Calculated properties

We ran rev-vdW-DF2 on TaH(NH2)Cp2 adsorbed on N-terminated ε-TaN(10-11) (remark: this method missed its lab check; an adsorbate's ring lies on the surface, and has nearly left its metal) and found that its E_f (vs. Ta(s), CH₄(g), NH₃(g), H₂(g)) is 6.64 eV.
When F segregated at the Σ5 (310)[001] symmetric tilt grain boundary in fcc Au (solute swapped for an Au atom 1.3 Å from the plane of the boundary, one per 0.54 nm² of boundary area) is calculated with r2SCAN (remark: this method missed its lab check), the impurity segregation energy with respect to the substitutional position in bulk Au (negative = attractive) is -0.17 eV.
We ran r2SCAN+rVV10 on P21/c ZrO₂ with 6.25% of the cations replaced by Ba and 12.5% by Nb (0 GPa, Zr₂₆Nb₄Ba₂O₆₄ quasirandom supercell, single configuration) (remark: not checked against measurements) and found that its mean electronic dielectric constant is 5.06.
When a single Ag adatom on Cu(110) under 1.5% of biaxial compression is calculated with transition-state theory on RPBE with r2SCAN+rVV10's prefactor (remark: not checked against measurements), the k_hop,2 per path, second-easiest direction (T = 25 °C) is 2.1 s⁻¹, the k_hop,2 per path, second-easiest direction (T = 100 °C) is 590 s⁻¹, the k_hop,2 per path, second-easiest direction (T = 250 °C) is 350000 s⁻¹ and the k_hop,2 per path, second-easiest direction (T = 400 °C) is 1.2e+07 s⁻¹.
We ran r2SCAN on HSE06 geometries on Ga on Zr's site next to a vacancy of O in monoclinic ZrO2 [P21/c] (charge 0, spin 1/2, on the O site with 3 Zr at a mean 2.09 Å, about C1 symmetry, nucleus: Zr with 6 O at 2.04 to 2.28 Å, 3.48 Å from the atom with the most spin) (remark: hardly checked against measurements for such a metal; this charge is never the stable one; the orbital term is left out, and may be large; the isotropic part lacks core polarization; in a test radical the isotropic part was over 25% off the all-electron value) and found that its b(⁹¹Zr) (axial hf coupling, A∥ = a + 2b) is -9.27 MHz.
When the band of the Ge-H stretch of GeH bonded to Ge and two Si (one mode per cell) at the reacting site after the step AsH3(g) → AsH2* + H* (at two bonded surface atoms (bare Ge and bare Ge)) on otherwise hydrogen-terminated Si(110) surface (A_cell = 1.3 nm²) is calculated with rev-vdW-DF2 (remark: the product may have lower forms), the harmonic frequency ω is 1969 cm⁻¹.
We ran r2SCAN on HSE06 geometries on the (F_O + Zr_Al) complex in α-Al₂O₃ (charge +1, spin 1/2, about C1 symmetry, nucleus: Al with 5 O at 1.76 to 2.00 Å, 2.9 Å from the atom with the most spin) and found that its ²⁷Al quadrupolar coupling constant is 5.07 MHz and its Voronoi atomic spin population ρ is 0.038 electrons.
When the gas-phase protolysis Si(OCH3)4 + HCl → SiCl(OCH3)3 + CH3OH is calculated with PW6B95-D3(BJ)//ωB97X-D3(BJ), the ΔH_rxn at 298 K is 8.4 kJ/mol.